Computed values

r2SCAN+rVV10 gives HfZr2S3 (space group P4/nmm) a formation energy of -1.62 eV/atom.
r2SCAN+U predicts that the (1 0 0) surface of Cu₃Ga₂W₂O₁₂ (space group Pn3̄, No. 201) (remark: may be polar) has a surface energy of 1.34 J/m2.
r²SCAN predicts that W₄Si₈O₂₇ (space group P4, No. 75) has a bulk modulus of 58 GPa.
r²SCAN predicts that Ba₆Ti₄Nb₄O₁₉ (space group Amm2, No. 38) has a shear modulus of 78 GPa and a Young's modulus of 196 GPa.
r²SCAN predicts that Ni₃Rh₃O₈ (space group P4₃32, No. 212) (remark: the magnetic order is undecided) has a net magnetic moment of 0.21 μB/atom.
HSE06 predicts that orthorhombic FeSi₂ has a calculated band gap of 1.60 eV. Experiment gives it a band gap of 0.85 eV (orthorhombic β, 298 K, direct).
HSE06 gives Cs₂Pt(TeO₃)Cl₂ (space group P1̄, No. 2) a calculated band gap of 3.10 eV.
PBEsol predicts that Na2MgSnSe4 (space group I-42m) has a formation energy of -0.87 eV/atom.
r²SCAN gives YSbCl₃ (space group P3̄, No. 147) an electronic permittivity by r2SCAN of 4.48.
r2SCAN+U predicts that WAs2O7 (space group P21/c) (remark: the crystal is unstable) has an energy to give off O2 of 1.05 eV per molecule.
r²SCAN predicts that Ta₄₈Ge₁₅Sb (space group P1, No. 1) has a formation energy of -0.26 eV/atom.
band alignment in G0W0 (on r2SCAN's bands) predicts that the (112) surface of InBrF2 (space group I41/amd) (remark: about 0.7 eV more on a face of like energy) has an ionisation energy by G0W0 of 10.69 eV and an electron affinity by G0W0 at the most stable face of 4.79 eV.
r2SCAN+rVV10 predicts that the (5 1 1) surface of CuAl₃PN₅ (space group C222₁, No. 20) (remark: may be polar) has a surface energy of 2.84 J/m2.
r²SCAN predicts that Zr4TcPd11 (space group I4/mmm) has a formation energy of -0.72 eV/atom.
r2SCAN+U gives Ni6VO8 (space group Fm-3m) a bulk modulus of 180 GPa.
r²SCAN gives Ti₄Al₂C₃ (space group P3̄m1, No. 164) a shear modulus of 43 GPa and a Young's modulus of 120 GPa.
r²SCAN predicts that an interstitial Cu atom (Cuᵢ) in NbV₇O₂₀ (space group P1, No. 1) has a binding energy of one added Cu atom of -0.10 eV, a volume that one added Cu atom takes up of 3.0 Å³ and a change of the cell's net moment with one Cu atom added of 3 μB.
PBEsol predicts that Mg₃MnBe₂Al₃ (space group P6̄2m, No. 189) has a volume of 15.9 Å³/atom.
HSE06 gives RbInO2 (space group Pbca) a calculated band gap with spin-orbit coupling of 3.34 eV and an energy above competing phases of 6 meV/atom.
r2SCAN+rVV10 gives Ba₅Bi₂Te₂ (space group R3̄m, No. 166) a formation energy of -1.51 eV/atom.
G0W0 from r2SCAN predicts that In₂GaAs₃ (space group Imm2, No. 44) (start: r²SCAN) has a least direct gap by G0W0 from r2SCAN of 0.49 eV and an excess of the least direct gap over the band gap by G0W0 from r2SCAN of 0.00 eV.
r2SCAN+rVV10 predicts that ordered Mg₀.₅Zn₀.₅As (space group P2₁/c, No. 14) has a volume of 20.5 Å³/atom.
HSE06 gives Sn₃O₄ (space group P2₁/c, No. 14) a net magnetic moment of 0.00 μB/atom.
r2SCAN+rVV10 predicts that Ac₃BiS₃ (space group P2₁3, No. 198) has a shear modulus of 24 GPa and a Young's modulus of 62 GPa.